First-principles data

According to transition-state theory on HSE06-D3(BJ)//r2SCAN+rVV10, the reaction [C4H9S]* + HfCl4 → Cl* + [C4H9S]HfCl3 at a full inhibitor layer of butanethiol (bound by BuSH + NH2* → C4H9S* + NH3; 3.8 per nm²) on amine-functionalized monoclinic HfO2(001) bearing 3.8 bridging NH2 and 3.8 bridging OH groups per square nanometer (1.06 nm² cell, gas at 10 Pa) (remark: not checked against measurements; from a constrained structure, not a true saddle; the constraint may raise the top; the slab has a lower form; with estimated vibrations) has a log10 of the rate constant from the adsorbed state in s⁻¹ at 250 °C of 2.5.